Q: What does r2SCAN+rVV10 give for B1-phase GaN with Zn occupying 8.33% and Nb occupying 4.17% of cation sites (fully relaxed Ga$_{42}$Zn$_4$Nb$_2$N$_{48}$ supercell, one special quasi-random structure)?
A: The V per cation is 19.00 Å^3.

Task: estimate the r2SCAN + T-matrix and Boltzmann transport result for a sodium substitutional on gallium in ZnInGaO$_4$ (space group R3m) (ordered structure, charge state -2, phonon-carrier scattering neglected, directionally averaged) (remark: this method missed its lab check on dopants that give free carriers; the defect's scattering is probably a little low; the real, disordered material conducts heat much less well).
Answer: κ$_L$ at 300 K with 1 × 10¹⁷ defects/cm³ 24.8 W m-1 K-1, lattice thermal conductivity at 300 K for a defect concentration of 1 × 10¹⁸ cm⁻³ 24.7 W m-1 K-1, κ$_L$ at 300 K with 1 × 10¹⁹ defects/cm³ 24.3 W m-1 K-1, lattice heat conductivity for 1 × 10²⁰ defects per cubic centimetre at 300 K 21.2 W m-1 K-1 and lattice part of the thermal conductivity at 300 K with 1 × 10²¹ defects per cm³ 13.0 W m-1 K-1

Q: What does LAK on r2SCAN geometries give for an O atom (bonded to 3 In; 3.70 Å from the defect) at interstitial H (charge +1; as a hydroxyl; nearest metals Ga at 2.4 Å, In at 2.4 Å, Ga at 2.6 Å, Ga at 2.6 Å and In at 2.8 Å) in In-Ga-O in the amorphous phase (In:Ga at. ratio 2:1) (remark: such values missed their lab check; a learned potential made the glass; includes a lasting rearrangement of the glass)?
A: The ¹⁷O quadrupole coupling C_Q (eQV_zz/h) is 3.98 MHz.

Q: What does optB88-vdW on rev-vdW-DF2 geometries give for an ordered monolayer of the alkene C4H8 (Si-H* + R-CH=CH2 → Si-CH2CH2R*, R = ethyl) on Si(111) with every atop Si site capped by one H atom (Γ = 3.91 molecules nm⁻², 2/cell) (remark: this kind of calculation missed its lab check; such changes were mostly too negative)?
A: The coating-induced vacuum level shift without band bending is -0.73 eV.

Task: estimate the r2SCAN on HSE06 geometries result for an interstitial hydrogen atom in sinoite (Si$_2$N$_2$O) (charge 0, spin 1/2, about Cs symmetry, nucleus: O with 2 Si at 1.62 Å, 2.44 Å from the atom with the most spin) (remark: this charge is never the stable one; in a test radical the isotropic part was over 25% off the all-electron value).
Answer: isotropic part of the ¹⁷O hyperfine tensor -18.8 MHz and oxygen-17 anisotropic hyperfine constant b, defined by A∥ = a + 2b -4.07 MHz

Task: estimate the scalar-relativistic PBE0 result for a single gas-phase pair of neutral Li and Au atoms (lowest-energy state found, with respect to the isolated atoms) (remark: not checked against measurements).
Answer: two-body interaction energy at 1.5 Å separation 1.744 eV, two-body interaction energy at 1.6 Å separation 0.165 eV and two-body interaction energy at 1.8 Å separation -1.656 eV

Task: estimate the r2SCAN+rVV10 result for RuO$_4$(ads) on clean Ru(0001) (coverage 0.99 per nm², reacted: split into RuO2 (on Ru) and 2 × O (on Ru), 2 Ru-O bonds opened) (remark: this method missed its lab check; other products may be lower).
Answer: reactive adsorption energy relative to the gas-phase molecule (negative = exothermic) -6.69 eV

Q: What does transition-state theory on HSE06-D3(BJ)//r2SCAN+rVV10 give for the etch step (*CH2)(*O)2SiF + H(g) → (*O)2SiF• + *CH3 (H• breaking the Si-C back bond, from the C side; CH2 in place of one of the site's O neighbours) on α-cristobalite SiO$_2$(101) with 4.9 ≡Si-OH per nm² (one OH per surface Si bearing it) (1.63 nm² supercell) (remark: this method missed its lab check on barriers; semilocal DFT tends to lower or remove radicals' barriers)?
A: The log10 of the pseudo-first-order rate constant in s⁻¹ per free site, from the gas at 1 Torr and 25 °C is -18.5, the log10 of the pseudo-first-order rate constant in s⁻¹ per free site, from the gas at 1 Torr and 250 °C is -8.4 and the log10 of the pseudo-first-order rate constant in s⁻¹ per free site, from the gas at 1 Torr and 600 °C is -3.0.

Q: What does r2SCAN + T-matrix give for Ca on C's site in 3C-SiC (space group F-43m) (charge +3, 1 unpaired electron, Ca relaxed off the site) (remark: not checked against measurements; the defect's scattering is probably a little low; a weak resonance can come from the cell's size; leaves out scattering by the defect's spin or reorientation)?
A: The frequency of resonant phonon scattering is 3.5 THz.

Task: estimate the ωB97M-V/SMD//B3LYP-D4 result for TS1 for Si–O bond cleavage in Si(OH)$_2$F-OSiH$_3$ (SiO$_2$ cluster model) by aqueous H$_2$PO$_4$⁻ (3 further explicit waters, etchant at 1 mol/L, associative path; at this point: Si-O forms).
Answer: WBI of the Si–O bond to the leaving group 0.72, intrinsic atomic orbital partial charge on the central silicon atom 1.95 e, IAO-derived partial atomic charge on the O being displaced -1.02 e and Wiberg bond index of the forming Si–O bond 0.19

Q: What does HSE give for a vacant O site near the interface of the HfO$_2$/SiO$_2$ stack on the (001) face of Si (1.6 Å into the amorphous HfO2 from interface 2, the first interface of SiO2 with HfO2, total charge +1, reaction: H in the O vacancy → the vacancy + H on a nearby anion) (remark: one path at one site in one model; not checked against measurements)?
A: The ΔE‡ (forward) is 2.86 eV, the back-reaction barrier, E$_b$,rev is 0.71 eV and the E$_{FS}$ − E$_{IS}$ is 2.14 eV.

Task: estimate the r²SCAN result for nitrogen incorporated in place of oxygen in an amorphous oxide of In, Ga and Zn in the atomic ratio 2:3:1 (site-averaged, E$_F$ at the CBM, relative to ½N$_2$ and ½O$_2$) (remark: a learned potential made the glass; not checked against measurements, and a related check on crystals missed).
Answer: E$_f$ (q = +1) 5.49 eV and E$_f$ (q = -1) 3.81 eV

Q: What does harmonic transition-state theory on rev-vdW-DF2 give for the reaction CH2C(O)CHC(CH2)O* → CH2C(O)CHC(CH)O* + H* on Rh(111) precovered with 6.0 O per nm² (1.01 nm² cell) (remark: this method missed its lab check on clean surfaces' barriers)?
A: The log10 k$_{fwd}$ (s⁻¹) at 200 °C is 1.2, the log10 k$_{fwd}$ (s⁻¹) at 300 °C is 3.4, the log10 k$_{fwd}$ (s⁻¹) at 400 °C is 5.0 and the log₁₀(k_−1/s⁻¹), reverse step, per site with θ = 1 for each reacting adsorbate, T = 300 °C is 10.4.

Task: estimate the r2SCAN+rVV10 result for the reaction Hf(OtBu)4 → C16H35HfO4* + H* (by C-H scission; Hf(OtBu)4 = tetrakis(tert-butoxo)hafnium) at a full inhibitor layer of acetic acid (bound by AcOH → C2H3O2* + ½ H2; 7.4 per nm²), less one molecule per cell, on bare W(110) (1.48 nm² cell).
Answer: length of the reacting C–H bond in the transition-state structure 1.85 Å, length of the reacting H–W bond in the transition-state structure 1.82 Å and length of the reacting C–W bond in the transition-state structure 2.55 Å

Q: What does PW6B95-D3(BJ)//ωB97X-D3(BJ) (ωB97X-V for some structures) give for the reactant complex of the gas-phase oxidative addition Ru(PhEt) + NH3 → RuH(PhEt)(NH2) (triplet; PhEt: ethylbenzene) (remark: not checked against measurements)?
A: The 298 K enthalpy referenced to the isolated reactants is -87.6 kJ mol⁻¹.

Task: estimate the RPBE result for an interstitial oxygen atom in YSi (space group Cmcm) (remark: not checked against measurements).
Answer: E$_f$ − E$_f$,min for O sites, Y-rich limit bounded by zero native defect formation energy 0.90 eV, E$_f$ − E$_f$,min for O sites, Si-rich limit bounded by zero native defect formation energy 0.00 eV and E$_f$ − E$_f$,min for O sites at mid-range chemical potentials 0.00 eV